* Sc3ZrO (space group Cm), neutral Sc vacancy (site 2 of 4), 30-atom cell: DFT-PBEsol mean density of states in a window of roughly ±0.4 eV centred on EF 1.058 states/eV per atom
* Zr2N (space group I41/amd), As substituting for N, 1 in 10: r²SCAN+D3(BJ)-ATM substitutional energy 3.9 eV
* TaPd2 (space group I4/mmm, no. 139), (001) face, 12.5 Å thin film: DFT-PBEsol mean density of states in a window of roughly ±0.2 eV centred on EF 0.696 states/eV per atom
* NbRhPt3, (001) film, about 8 Å thick ({110} on the underlying tetragonal axes): DFT-PBEsol electron work function 5.1 eV
* PdNiGe2 (space group P21/m, no. 11), (010) face, 3.5 Å thin film: DFT-HSE06 mean density of states in a window of roughly ±0.2 eV centred on EF 0.355 states/eV per atom
* Mg2Si (space group Pnma, no. 62), (010) face, 8.3 Å thin film: DFT-r2SCAN mean density of states in a window of roughly ±0.2 eV centred on EF 0.060 states/eV per atom
* CePdSb (space group P63/mmc, no. 194), (11-20) face, 4.6 Å thin film: PET-OMat-S (machine-learned potential) surface energy γ 0.7 J m-2
* In5AlAs2Sb4 (space group P1, no. 1), point defect P_{Sb} (site 2 of 4), site fraction 1/12: r²SCAN+rVV10+SOC (remark: doubtful: it includes the strain energy of another functional's geometry) substitutional energy -0.3 eV
* Mg3YCu8 (space group Cm, no. 8): HSE12 mean density of states in a window of roughly ±0.4 eV centred on EF 0.360 states/eV per atom
* Co5NiAl6 (space group Immm, no. 71): DFT-r2SCAN (remark: doubtful: it includes the strain energy of another functional's geometry) E_form -0.6 eV atom⁻¹
* BaMg2AgGe (space group I4mm, no. 107), point defect Vac_{Ge} (q = 0), relative to the pure elements, supercell of 25 atoms: DFT-PBEsol defect formation enthalpy ΔHf 1.8 eV
* Nb4InC2Se (space group P-6m2, no. 187), point defect N_{C}, N doping level: 12.5%: optB86b-vdW mean density of states in a window of roughly ±0.4 eV centred on EF 0.475 states/eV per atom
* ScZrTaO6 (space group P42nm, no. 102), (100) face, 7.2 Å thin film: r²SCAN+D3(BJ) calculated Eg 3.9 eV
* BaZn2Bi2 (space group I4/mmm, no. 139): r²SCAN+D3(BJ)-ATM mean atomic volume 28 Å³ per atom
* BaPdGa (space group P213, no. 198): DFT-PBEsol calculated Eg 0.0 eV
* PdNi4In (space group F-43m), Al substituting for In, 1 in 4: r²SCAN+SOC substitutional energy -0.6 eV
* Sr2IrZn (space group R3m, no. 160), (11-20) face, 6.5 Å thin film: r²SCAN+SOC (remark: doubtful: it includes the strain energy of another functional's geometry) surface energy γ 0.8 J m-2
* CsVS3, (100)-cut slab, film thickness ~10 Å, plane indexed on the ordered lattice: DFT-PBEsol EA 4.1 eV
* Mg2GeSiN4 (space group Pmn21, no. 31), (110) face, 8.4 Å thin film: LDA (VWN) calculated Eg (direct) 1.964 eV
* AlP3 (space group R-3m, no. 166), (11-20) face, 10.6 Å thin film: DFT-PBEsol ionization potential 5.0 eV
* Na5RuO4 (space group C2/m): DFT-HSE06 E_form -1.3 eV atom⁻¹
* SrO (space group P63/mmc), (10-11) surface, 14.9 Å film: DFT-PBEsol EA 2.6 eV [experimental value: SrO (Fm-3m): electron affinity 1 eV]
* Cd5S2Se3 (space group I-4m2, no. 119), point defect Cd_{i} (q = 0), relative to the pure elements, supercell of 30 atoms: DFT-r2SCAN defect formation enthalpy ΔHf 2.4 eV
* Pd6AlCd (space group P4/mmm, no. 123): DFT-r2SCAN mean density of states in a window of roughly ±0.4 eV centred on EF 0.757 states/eV per atom
* Ta5Ru6Ni (space group Immm), neutral Ru vacancy (next to 1 Ni, 5 Ru and 7 Ta), 24-atom cell, from the pure elements: DFT-r2SCAN defect formation enthalpy ΔHf 1.9 eV
* BaSrCu2Si2, (11-20)-cut slab, thickness ≈ 8 Å, Ca substituted for the outermost Ba: HSEsol+SOC (remark: doubtful: the gap is so narrow that the bands may be crossed or inverted) calculated Eg (direct) 0.084 eV
* BiInSb2Te6 (space group P1, no. 1), point defect Vac_{Te} (q = 0) (site 6 of 6), relative to the pure elements, supercell of 30 atoms: rVV10 defect formation enthalpy ΔHf 1.7 eV
* Al2B4N5P (space group R3), sheet, 1 layer: rev-vdW-DF2 (remark: doubtful) ionization potential 5.5 eV
* PdAu3In (space group C2/c, no. 15), point defect Al_{In}, site fraction 1/6: DFT-PBEsol mean density of states in a window of roughly ±0.4 eV centred on EF 0.295 states/eV per atom
* HfZr4Zn5 (space group P4/mmm, no. 123), point defect Ti_{Hf}, site fraction 1/4: DFT-HSE06 (remark: doubtful: it includes the strain energy of another functional's geometry) substitutional energy 0.1 eV
* InCuHfSeS2 (space group P21/m, no. 11): SCAN+rVV10 calculated Eg 0.8 eV
* BaGa4O7 (space group C2/c), N substituting for O (site 3 of 4), 1 in 14: DFT-r2SCAN substitutional energy 4.8 eV